| compound | case | functional | result |
|---|---|---|---|
| gaseous GaMe(NCO) | name: (isocyanato)(methyl)gallium | ωB97M-V//ωB97X-D3(BJ) | Ga 4s character of the vertically ionized orbital 31 %; Ga 4p character of the vertically ionized orbital 29 %; C 2p character of the vertically ionized orbital 18 %; N 2p character of the vertically ionized orbital 7 %; weight of the vertical-ionisation hole orbital outside the span of the occupied free-atom shells 6 %; RMS radius of the orbital vacated by vertical ionization 1.9 Å |
| gaseous Ga(OAc)2 | name: bis(acetato)gallium | ωB97M-V//ωB97X-D3(BJ) | Ga 4s character of the vertically ionized orbital 40 %; O 2p character of the vertically ionized orbital 25 %; Ga 4p character of the vertically ionized orbital 24 %; weight of the vertical-ionisation hole orbital outside the span of the occupied free-atom shells 6 %; RMS radius of the orbital vacated by vertical ionization 1.8 Å |
| gaseous Ga(OEt)2 | name: diethoxogallium | ωB97M-V//ωB97X-D3(BJ) | Ga 4s character of the vertically ionized orbital 37 %; O 2p character of the vertically ionized orbital 33 %; Ga 4p character of the vertically ionized orbital 17 %; weight of the vertical-ionisation hole orbital outside the span of the occupied free-atom shells 6 %; RMS radius of the orbital vacated by vertical ionization 1.9 Å |
| gaseous Ga(O2CH) | name: (formato)gallium | ωB97M-V//ωB97X-D3(BJ) | Ga 4s character of the vertically ionized orbital 43 %; O 2p character of the vertically ionized orbital 35 %; Ga 4p character of the vertically ionized orbital 13 %; H 1s character of the vertically ionized orbital 5 %; RMS radius of the orbital vacated by vertical ionization 1.9 Å |